Simulation summary

* cubic Cu4 Pd1 Sn1 (F-43m, cubic): HSE06 calculated energy band gap 0.0 eV
* rhombohedral O2 Pd1 Zn1 (R-3m, rhombohedral), shear strain of +1.8% between the [1-100] and [0001] directions: SCAN+rVV10 density of states N(E) averaged over approximately EF ± 0.2 eV 0.654 states/eV per atom, average Fermi velocity 3.848 10⁵ m/s
* cubic Nb1 Pt1 (Pm-3m, cubic): PBEsol (remark: doubtful: two programs disagree under PBEsol) optical constant n at 589 nm 1.203, k at 193 nm 2.648
* monoclinic Mo1 Pt2 Se5 Te1 (Cm, monoclinic): MACE-MPA-0 (machine-learned potential) (remark: doubtful: it relaxed to a cell whose proportions differ from the given one's by over 8%) wavenumber of the lowest-lying optical phonon at the Brillouin zone centre (negative if imaginary) 58.54 cm⁻¹
* tetragonal Ga1 Pt1 Ti4 (I422, tetragonal): PBEsol formation enthalpy -0.5 eV per atom
* monoclinic Ga4 Gd1 O12 Y3 (Pm, monoclinic): HSE06 (remark: doubtful: it includes the strain energy of another functional's geometry) formation enthalpy -2.8 eV per atom
* Ag4In3Sn2Sb (P3m1): SevenNet-l3i5 (machine-learned potential) formation enthalpy 0.0 eV per atom
* ZrV2CrC4 (R3m): MACE-MPA-0 (machine-learned potential) c44 191.0 GPa, polycrystalline Poisson's ratio ν (Hill average) 0.277, polycrystalline longitudinal elastic wave velocity vl 9.099 km/s, speed of sound (shear waves, polycrystal) 5.053 km/s, elastic Debye temperature θD 785.7 K
* trigonal Al1 Ga1 In1 Sb3 (P3m1, trigonal): PET-MAD-S 1.6 (machine-learned potential) formation enthalpy -0.2 eV per atom
* A15 Nb3Si: HSE06 density of states N(E) averaged over approximately EF ± 0.2 eV 0.889 states/eV per atom
* trigonal ordered Zr0.2Ti0.8Se2 (P-3m1, trigonal), external pressure of 3 GPa: r2SCAN+D3(BJ) a 3.541 Å, c lattice constant 28.95 Å, ρ 5.666 g/cm^3, average nearest-neighbor distance ⟨dNN⟩ 2.556 Å, minimum first-shell distance around Zr 2.635 Å, maximum first-shell Zr–neighbour separation r_max 2.635 Å
* C3H5NSe2 (P-1): r2SCAN+D3(BJ) wavenumber of the lowest-lying optical phonon at the Brillouin zone centre (negative if imaginary) 31.51 cm⁻¹
* alpha-cristobalite silicon(IV) oxide (P4_12_12, tetragonal): evGW0@r2SCAN calculated energy band gap 9.3 eV; vs expt.: SiO2 (quartz, P3121): band gap = 9.0 eV (approximate)
* cubic monocalcium silicate perovskite: HSE06 calculated energy band gap 5.8 eV
* orthorhombic Ba3 O9 Ti2 Zr1 (Amm2, orthorhombic), external pressure of 3 GPa: r2SCAN maximum first-shell Zr–neighbour separation r_max 2.101 Å, volume change -1.676 %
* orthorhombic magnesium orthogermanate (Mg2GeO4) (Cmc2_1, orthorhombic): r2SCAN formation enthalpy -2.5 eV per atom